Calculated properties

1. glassy GeS2, reaction Ge-S + H2 → Ge-H + H-S of one molecule with one Ge-S bond, single typical site: bond length 2.22 Å, Ge under attack with 4 S neighbors, departing S with 2 Ge neighbors and a bond angle of 106°: transition-state theory on r²SCAN+rVV10 (remark: not checked against measurements; a learned potential made the glass; no tunnelling or back reaction) log10(A/s⁻¹) at 25 °C (ZPE term included in A) 11.2, base-10 logarithm of the unimolecular rate constant in s⁻¹ for reaction of the pre-reactive complex at 400 °C -4.8, common logarithm of the rate per bond in s⁻¹ at sorption equilibrium with 1 bar of gas at 400 °C -8.1, log10(A/s⁻¹) at 400 °C (ZPE term included in A) 10.7, base-10 logarithm of the unimolecular rate constant in s⁻¹ for reaction of the pre-reactive complex at 900 °C 1.6, common logarithm of the rate per bond in s⁻¹ at sorption equilibrium with 1 bar of gas at 900 °C -1.6
2. glassy As2Se3, reaction As-Se + NH3 → As-NH2 + H-Se of one molecule with one As-Se bond, breaking one 2.43 Å bond picked so that both TS and product lie low in energy, where the target As has 3 bonds to Se and the outgoing Se has 2 to As meeting at 91°: transition-state theory on r²SCAN+rVV10 (remark: not checked against measurements; a learned potential made the glass; no tunnelling or back reaction) log10(A/s⁻¹) at 900 °C (ZPE term included in A) 12.8
3. amorphous Nb2O5, reaction Nb-O + H2 → Nb-H + H-O of one molecule with one Nb-O bond, at one 2 Å bond picked as typical, with the attacked Nb bonded to 6 O, and the leaving O to 2 Nb at an angle of 163° to the bond: transition-state theory on r²SCAN+rVV10 (remark: not checked against measurements; a learned potential made the glass; reducing the cations instead may be far more favourable; rough, as the saddle's unstable mode wasn't resolved; the attacked bond doesn't fully break; a higher saddle may lie on the way; no tunnelling or back reaction) log10(A/s⁻¹) at 25 °C (ZPE term included in A) 12.2, log10(A/s⁻¹) at 400 °C (ZPE term included in A) 12.0, log10(A/s⁻¹) at 900 °C (ZPE term included in A) 11.8
4. Si30C10O55H30 supercell representing OSG (SiCOH) with 1 terminal methyl per 3 Si, reaction Si-O + CH3OH → Si-OCH3 + H-O of one molecule with one Si-O bond, one scissile bond of 1.63 Å selected for a low-lying transition state, with 4 O around the target Si and 2 Si around the leaving O, whose other bond is at 126° to it: transition-state theory on r²SCAN+rVV10 (remark: not checked against measurements; the glass is a bond-switching model; no tunnelling or back reaction) log10(A/s⁻¹) at 25 °C (ZPE term included in A) 12.8, base-10 logarithm of the unimolecular rate constant in s⁻¹ for reaction of the pre-reactive complex at 400 °C 5.5, common logarithm of the rate per bond in s⁻¹ at sorption equilibrium with 1 bar of gas at 400 °C 2.7, log10(A/s⁻¹) at 400 °C (ZPE term included in A) 11.8, base-10 logarithm of the unimolecular rate constant in s⁻¹ for reaction of the pre-reactive complex at 900 °C 7.9, common logarithm of the rate per bond in s⁻¹ at sorption equilibrium with 1 bar of gas at 900 °C 3.7
5. amorphous GeSe, reaction Ge-Se + CH3OH → Ge-OCH3 + H-Se of one molecule with one Ge-Se bond, at one 2.36 Å bond picked for a low transition state, with the attacked Ge bonded to 4 Se, and the leaving Se to 2 Ge at an angle of 97° to the bond: transition-state theory on r²SCAN+rVV10 (remark: not checked against measurements; a learned potential made the glass; a higher saddle may lie on the way; no tunnelling or back reaction) log10(A/s⁻¹) at 900 °C (ZPE term included in A) 12.8
6. amorphous GeSe2, reaction Se-Se + H2 → Se-H + H-Se of one molecule with one Se-Se bond, at one 2.31 Å bond picked for a low transition state and for a low product, with the attacked Se bonded to 1 Se and 1 Ge, and the leaving Se to 1 Se and 1 Ge at an angle of 100° to the bond: transition-state theory on r²SCAN+rVV10 (remark: not checked against measurements; a learned potential made the glass; other bonds change too; the highest of 2 saddles; a higher saddle may lie on the way; no tunnelling or back reaction) log10(A/s⁻¹) at 900 °C (ZPE term included in A) 9.6
7. amorphous SiO2 containing one OH for every six silicon atoms (simulated as Si36O75H6), reaction Si-OH + H2S → Si-SH + H2O of one molecule with one Si-OH bond, at a 1.61 Å scissile bond chosen as representative, where the attacked silicon has 4 O ligands and the leaving oxygen binds 1 H and 1 Si at 120° to the bond: transition-state theory on r²SCAN+rVV10 (remark: not checked against measurements; the glass is a bond-switching model; no tunnelling or back reaction) log10(A/s⁻¹) at 25 °C (ZPE term included in A) 13.3, base-10 logarithm of the unimolecular rate constant in s⁻¹ for reaction of the pre-reactive complex at 400 °C -2.4, common logarithm of the rate per bond in s⁻¹ at sorption equilibrium with 1 bar of gas at 400 °C -6.8, log10(A/s⁻¹) at 400 °C (ZPE term included in A) 12.8, base-10 logarithm of the unimolecular rate constant in s⁻¹ for reaction of the pre-reactive complex at 900 °C 4.0, common logarithm of the rate per bond in s⁻¹ at sorption equilibrium with 1 bar of gas at 900 °C -1.6
8. amorphous SiOCN with 11 at.% H (Si40O40N18C10H14 model), reaction Si-O + CH3OH → Si-OCH3 + H-O of one molecule with one Si-O bond, one scissile bond of 1.63 Å selected for a low-lying transition state, with 4 O around the target Si and 2 Si around the leaving O, whose other bond is at 144° to it: transition-state theory on r²SCAN+rVV10 (remark: not checked against measurements; the glass is a bond-switching model; no tunnelling or back reaction) log10(A/s⁻¹) at 900 °C (ZPE term included in A) 11.9
9. amorphous CaMgSi2O6, reaction Ca-O + NH3 → Ca-NH2 + H-O of one molecule with one Ca-O bond, at one 2.44 Å bond picked as typical, with the attacked Ca bonded to 5 O, and the leaving O to 1 Si, 1 Mg and 2 Ca at angles of 90°, 95° and 123° to the bond: transition-state theory on r²SCAN+rVV10 (remark: not checked against measurements; a learned potential made the glass; other bonds change too; a higher saddle may lie on the way; no tunnelling or back reaction) log10(A/s⁻¹) at 25 °C (ZPE term included in A) 14.7, log10(A/s⁻¹) at 400 °C (ZPE term included in A) 13.6, log10(A/s⁻¹) at 900 °C (ZPE term included in A) 13.2
10. phosphosilicate glass (PSG) with P:Si = 1:8 (Si32P4O74 model), reaction Si-O + H2S → Si-SH + H-O of one molecule with one Si-O bond, single typical site: bond length 1.62 Å, Si under attack with 4 O neighbors, departing O with 2 Si neighbors and a bond angle of 148°: transition-state theory on r²SCAN+rVV10 (remark: not checked against measurements; the glass is a bond-switching model; no tunnelling or back reaction) log10(A/s⁻¹) at 900 °C (ZPE term included in A) 12.9
11. glassy Zn2SiO4, reaction Zn-O + NH3 → Zn-NH2 + H-O of one molecule with one Zn-O bond, attack at Zn in 4-fold O coordination, breaking a typical 2.07 Å bond to O, which has 1 Si and 3 Zn nearest neighbors and bond angles of 98°, 113° and 121° with that bond: transition-state theory on r²SCAN+rVV10 (remark: not checked against measurements; a learned potential made the glass; other bonds change too; includes the molecule's move from another atom, where it may react more easily; rough, as the saddle's unstable mode wasn't resolved; no tunnelling or back reaction) log10(A/s⁻¹) at 25 °C (ZPE term included in A) 14.7, log10(A/s⁻¹) at 400 °C (ZPE term included in A) 13.7
12. fluorosilicate glass (SiOF) with 7 atomic percent fluorine (model composition Si36F8O68), reaction Si-O + HBr → Si-Br + H-O of one molecule with one Si-O bond, scission of one 1.63 Å bond chosen for its low-energy product, with 4 O around the attacked silicon and 2 Si subtending 128° at the leaving oxygen: transition-state theory on r²SCAN+rVV10 (remark: not checked against measurements; the glass is a bond-switching model; the highest of 2 saddles; no tunnelling or back reaction) log10(A/s⁻¹) at 900 °C (ZPE term included in A) 11.8
13. B- and P-doped silica glass with B:P:Si = 3:2:14 (simulated as Si28B6P4O75), reaction B-O + HBr → B-Br + H-O of one molecule with one B-O bond, local environment of one typical 1.35 Å bond: 3 O around the attacked B, 1 B and 1 Si around the departing O, with a 142° bond angle at the latter: transition-state theory on r²SCAN+rVV10 (remark: not checked against measurements; the glass is a bond-switching model; the highest of 2 saddles; no tunnelling or back reaction) log10(A/s⁻¹) at 25 °C (ZPE term included in A) 12.0, base-10 logarithm of the unimolecular rate constant in s⁻¹ for reaction of the pre-reactive complex at 400 °C 0.3, common logarithm of the rate per bond in s⁻¹ at sorption equilibrium with 1 bar of gas at 400 °C -6.9, log10(A/s⁻¹) at 400 °C (ZPE term included in A) 12.2, base-10 logarithm of the unimolecular rate constant in s⁻¹ for reaction of the pre-reactive complex at 900 °C 5.4, common logarithm of the rate per bond in s⁻¹ at sorption equilibrium with 1 bar of gas at 900 °C -1.7
14. non-crystalline SiOₓ of composition x = 1.75 (Si40O70 cell), reaction Si-O + HBr → Si-Br + H-O of one molecule with one Si-O bond, single typical site: bond length 1.62 Å, Si under attack with 4 O neighbors, departing O with 2 Si neighbors and a bond angle of 127°: transition-state theory on r²SCAN+rVV10 (remark: not checked against measurements; the glass is a bond-switching model; rough, as the saddle's unstable mode wasn't resolved; the attacked bond doesn't fully break; no tunnelling or back reaction) log10(A/s⁻¹) at 25 °C (ZPE term included in A) 10.9, base-10 logarithm of the unimolecular rate constant in s⁻¹ for reaction of the pre-reactive complex at 400 °C -2.0, common logarithm of the rate per bond in s⁻¹ at sorption equilibrium with 1 bar of gas at 400 °C -8.2, log10(A/s⁻¹) at 400 °C (ZPE term included in A) 11.3, base-10 logarithm of the unimolecular rate constant in s⁻¹ for reaction of the pre-reactive complex at 900 °C 3.8, common logarithm of the rate per bond in s⁻¹ at sorption equilibrium with 1 bar of gas at 900 °C -2.6
15. amorphous LaAlO3, reaction La-O + H2 → La-H + H-O of one molecule with one La-O bond, at one 2.79 Å bond picked for a low transition state, with the attacked La bonded to 6 O, and the leaving O to 4 La at angles of 87°, 127° and 130° to the bond: transition-state theory on r²SCAN+rVV10 (remark: not checked against measurements; a learned potential made the glass; the attacked bond doesn't fully break; no tunnelling or back reaction) log10(A/s⁻¹) at 25 °C (ZPE term included in A) 11.8, log10(A/s⁻¹) at 400 °C (ZPE term included in A) 11.7, log10(A/s⁻¹) at 900 °C (ZPE term included in A) 11.6
16. amorphous TiSi2O6, reaction Si-O + H2O → Si-OH + H-O of one molecule with one Si-O bond, at one 1.61 Å bond picked as typical, with the attacked Si bonded to 4 O, and the leaving O to 2 Si at an angle of 134° to the bond: transition-state theory on r²SCAN+rVV10 (remark: not checked against measurements; a learned potential made the glass; other bonds change too; includes the molecule's move from another atom, where it may react more easily; rough, as the saddle's unstable mode wasn't resolved; the attacked bond doesn't fully break; no tunnelling or back reaction) log10(A/s⁻¹) at 25 °C (ZPE term included in A) 13.2, log10(A/s⁻¹) at 400 °C (ZPE term included in A) 12.9, log10(A/s⁻¹) at 900 °C (ZPE term included in A) 12.8